Simulation summary

Crystal; Symmetry; System; Functional; Remark; Substitution energy E_sub [eV]
V2Ir3Al; #123; In atom occupying an Al lattice site (In_Al), 1 of 4 replaced; hybrid DFT (HSE06); -; 2.67
CrRh3; P-6m2; Cu substituting for Rh (next to 3 Cr and 9 Rh), 1 in 27; DFT (r2SCAN); -; 0.79
Ag3CuIn4Te8; P-4; Tl substituting for In (site 2 of 3), 1 in 8; vdW-DF2; doubtful: it includes the strain energy of another functional's geometry; 0.74
In8PAs3Sb4; #8; Ge atom occupying a Sb lattice site (Ge_Sb) (site 2 of 4), 1 of 12 replaced; DFT (r2SCAN); -; 0.76
Mg9GaSn2; #123; Al atom occupying a Sn lattice site (Al_Sn), 1 of 8 replaced; PET-MAD-S 1.6 (machine-learned potential); -; 0.61
Ti4Co7Ge6; #229; Ga atom occupying a Co lattice site (Ga_Co) (6-fold site), 1 of 14 replaced; optB88-vdW; doubtful: it includes the strain energy of another functional's geometry; 3.19
Y3SeS2; P-3m1; La substituting for Y (next to 6 S), 1 in 12; r2SCAN+SOC; -; -0.27
α-ThSi2-type lanthanum digermanide; -; Al atom occupying a Ge lattice site (Al_Ge), 1 of 20 replaced; DFT-LDA; doubtful: it includes the strain energy of another functional's geometry; 0.01
Pd5Se4; #14; P atom occupying a Se lattice site (P_Se) (site 1 of 2), 1 of 16 replaced; hybrid DFT (HSE06); doubtful: it includes the strain energy of another functional's geometry; 0.28
A15 Nb3Ge; Pm-3n; K substituting for Nb, 1 in 24; hybrid DFT (HSE06); -; 4.86
Sr3Ga2GeSi; #5; Zn atom occupying a Ge lattice site (Zn_Ge), 1 of 5 replaced; PET-OMAD-S (machine-learned potential); -; 1.12
NbWMoCu; #216; Fe atom occupying a Cu lattice site (Fe_Cu), 1 of 8 replaced; DFT (PBEsol); -; -0.79
Ga7P2Sb5; #8; Si atom occupying a Ga lattice site (Si_Ga) (site 1 of 7), 1 of 21 replaced; DFT (r2SCAN); -; 1.20
tellurium trioxide; #167; Ru atom occupying a Te lattice site (Ru_Te), 1 of 8 replaced; DFT-LDA; doubtful: it includes the strain energy of another functional's geometry; 1.48
Cd2Zn4S3Se3; #25; As atom occupying a Se lattice site (As_Se) (site 2 of 3), 1 of 6 replaced; DFT (PBEsol); -; 1.94
Ca2PdCuP2; #187; Pt atom occupying a Pd lattice site (Pt_Pd), 1 of 4 replaced; DFT (r2SCAN); -; -0.39
Sc4InAlN6; #156; C atom occupying a N lattice site (C_N) (site 1 of 6), 1 of 24 replaced; DFT (PBEsol); -; 4.06
Ti5In3; P63/mcm; Pb substituting for In, 1 in 12; hybrid DFT (HSE06); doubtful: it includes the strain energy of another functional's geometry; -0.20
CoAlCl6; -; Rh atom occupying a Co lattice site (Rh_Co) in a sheet, 1 of 4 replaced; r2SCAN+rVV10; -; 0.02
La2YNi2B2N3; #139; S atom occupying a N lattice site (S_N) (next to 1 B), 1 of 15 replaced; DFT (r2SCAN); -; 1.23
cubic perovskite rubidium calcium hydride; -; Sr atom occupying a Ca lattice site (Sr_Ca), 1 of 8 replaced; vdW-DF3-opt1; -; 0.41
BaAu2SnS4; #23; Cl atom occupying a S lattice site (Cl_S), 1 of 16 replaced; MACE-MPA-0 (machine-learned potential); -; -0.27
Ag6SnSb; P4/mmm; Cd substituting for Sn, 1 in 4; DFT (r2SCAN); doubtful; -0.19
Ca3Ni7Zn2; #12; In atom occupying a Zn lattice site (In_Zn), 1 of 6 replaced; DFT (r2SCAN); -; 0.40